Computed values

[BEEF-vdW] Nb5B2As [Fmmm], point defect N_{i}^{×}, supercell of 32 atoms: D(E) averaged from about 0.4 eV below to about 0.4 eV above E_F = 0.347 states/eV per atom
[LDA (VWN)] Mn3Fe5 [Pmm2]: D(E) averaged from about 0.4 eV below to about 0.4 eV above E_F = 1.234 states/eV per atom, maximum atom-resolved spin moment = 0.000 Bohr magnetons
[HISS] Sr4Zn2AlSi5 [P-6m2], neutral Si vacancy (site 2 of 4), 36-atom cell: D(E) averaged from about 0.4 eV below to about 0.4 eV above E_F = 0.209 states/eV per atom
[r²SCAN] TaMn3 [P3m1] (remark: not the ground state; doubtful): D(E) averaged from about 0.4 eV below to about 0.4 eV above E_F = 0.862 states/eV per atom, spin polarization near the Fermi level = 16.69 %, maximum atom-resolved spin moment = 3.636 Bohr magnetons
[BEEF-vdW] Sc3AlO [Pm-3m]: D(E) averaged from about 0.4 eV below to about 0.4 eV above E_F = 0.680 states/eV per atom
[r²SCAN] C49 HfSi2, point defect Ga_{Si} (next to 6 Hf and 2 Si), 5% Ga-doped: D(E) averaged from about 0.4 eV below to about 0.4 eV above E_F = 0.208 states/eV per atom
[TM] Hf2Ti5N7 [R-3m]: D(E) averaged from about 0.4 eV below to about 0.4 eV above E_F = 0.393 states/eV per atom
[GAM] CaF2-type PtAl2, point defect Ga_{Pt}, site fraction 1/16: D(E) averaged from about 0.4 eV below to about 0.4 eV above E_F = 0.363 states/eV per atom
[PBEsol] Pd4Ag5 [I4/mmm], point defect Cd_{Ag} (next to 6 Ag and 6 Pd), site fraction 1/15 (remark: doubtful): D(E) averaged from about 0.4 eV below to about 0.4 eV above E_F = 0.530 states/eV per atom
[r2SCAN+rVV10] ZrPtIn5 [P4/mmm], Fe substituting for Pt, 1 in 4: D(E) averaged from about 0.4 eV below to about 0.4 eV above E_F = 0.435 states/eV per atom, spin polarization near the Fermi level = -5.65 %, maximum atom-resolved spin moment = 2.272 Bohr magnetons
[PBEsol] Ta3MoN2 [P3m1], point defect C_{N} (next to 6 Ta), site fraction 1/8: D(E) averaged from about 0.4 eV below to about 0.4 eV above E_F = 0.481 states/eV per atom
[r²SCAN] TiMoCN [P63mc], point defect S_{N}, site fraction 1/8: D(E) averaged from about 0.4 eV below to about 0.4 eV above E_F = 0.362 states/eV per atom, spin polarization near the Fermi level = 5.23 %, total spin magnetic moment of the cell = 8.442 Bohr magnetons, maximum atom-resolved spin moment = 0.555 Bohr magnetons
[HSE06] Y4As3Te [Pmmm], point defect V_{Y}^{×} (site 2 of 3), supercell of 32 atoms: D(E) averaged from about 0.4 eV below to about 0.4 eV above E_F = 0.117 states/eV per atom
[rev-vdW-DF2] Ta5CdS12 [P-62m], close dopant pair: D(E) averaged from about 0.4 eV below to about 0.4 eV above E_F = 0.516 states/eV per atom
[HISS] Mg3La3Ir2Au [P31m], point defect Mg_{Ir}^{×}, supercell of 27 atoms: D(E) averaged from about 0.4 eV below to about 0.4 eV above E_F = 0.571 states/eV per atom
[r²SCAN] Rh6B2Sn3Bi2 [P-62m], point defect Ag_{Rh}, site fraction 1/12: D(E) averaged from about 0.4 eV below to about 0.4 eV above E_F = 0.431 states/eV per atom
[vdW-DF2] NiCuSn2 [Pmma], point defect V_{Cu}^{×}, supercell of 32 atoms: D(E) averaged from about 0.4 eV below to about 0.4 eV above E_F = 0.487 states/eV per atom
[MS0] NbMo4 [I4/m], point defect Ta_{Nb}, site fraction 1/5: D(E) averaged from about 0.4 eV below to about 0.4 eV above E_F = 0.507 states/eV per atom
[r²SCAN] TiRhPtZn [I-4m2], Mn substituting for Rh, 20% Mn: D(E) averaged from about 0.4 eV below to about 0.4 eV above E_F = 0.408 states/eV per atom, spin polarization near the Fermi level = -10.47 %, total spin magnetic moment of the cell = 3.108 Bohr magnetons, maximum atom-resolved spin moment = 3.764 Bohr magnetons
[MGGAC] Ta2Se [P4/nmm]: D(E) averaged from about 0.4 eV below to about 0.4 eV above E_F = 0.542 states/eV per atom
[r2SCAN+SOC] Ca2Pt7GaP3 [F222], point defect Sb_{P} (4-fold site), site fraction 1/12: D(E) averaged from about 0.4 eV below to about 0.4 eV above E_F = 0.328 states/eV per atom
[MS1] monteponite (CdO), point defect Se_{Cd}, site fraction 1/16: D(E) averaged from about 0.4 eV below to about 0.4 eV above E_F = 0.066 states/eV per atom
[r²SCAN] MoN [P3m1], point defect Br_{N}, site fraction 1/18: D(E) averaged from about 0.4 eV below to about 0.4 eV above E_F = 0.544 states/eV per atom
[r²SCAN] Pd12AuBi3 [P4/mmm], point defect Ag_{Pd} (site 2 of 5), site fraction 1/24: D(E) averaged from about 0.4 eV below to about 0.4 eV above E_F = 0.491 states/eV per atom
[PBEsol] Cu6ZnAl [P-6m2], point defect C_{i}^{×}, supercell of 24 atoms: D(E) averaged from about 0.4 eV below to about 0.4 eV above E_F = 0.279 states/eV per atom
[PBEsol] ZnOsF6 [R-3], point defect Bi_{Os}, site fraction 1/4: D(E) averaged from about 0.4 eV below to about 0.4 eV above E_F = 0.363 states/eV per atom, spin polarization near the Fermi level = -99.78 %, total spin magnetic moment of the cell = 7 Bohr magnetons, maximum atom-resolved spin moment = 1.294 Bohr magnetons
[r2SCAN+SOC] TiTa2NbC4 [P4mm], point defect Zr_{Ta} (site 1 of 2), site fraction 1/8: D(E) averaged from about 0.4 eV below to about 0.4 eV above E_F = 0.301 states/eV per atom
[rMS-RPBEl] CoCuAl [P21/m], point defect V_{Co}^{×}, supercell of 24 atoms: D(E) averaged from about 0.4 eV below to about 0.4 eV above E_F = 0.483 states/eV per atom, spin polarization near the Fermi level = -39.05 %, total spin magnetic moment of the cell = 11.01 Bohr magnetons, maximum atom-resolved spin moment = 1.693 Bohr magnetons
[HSE06] Y3RhSi3 [P-1], point defect Ag_{Rh}, site fraction 1/4: D(E) averaged from about 0.4 eV below to about 0.4 eV above E_F = 0.425 states/eV per atom
[MGGAC] YPdGa2Al4 [P4/mmm]: D(E) averaged from about 0.4 eV below to about 0.4 eV above E_F = 0.209 states/eV per atom
[HSE06] Nb2MoRu [Fm-3m], point defect W_{Mo}, site fraction 1/8: D(E) averaged from about 0.4 eV below to about 0.4 eV above E_F = 0.299 states/eV per atom
[r2SCAN+rVV10] WAs2 [C2/m]: D(E) averaged from about 0.4 eV below to about 0.4 eV above E_F = 0.370 states/eV per atom